DFT (PBEsol) gives a (0 0 1)-oriented SnMgBa surface [P4/nmm] a specific surface energy of 0.3 J/m².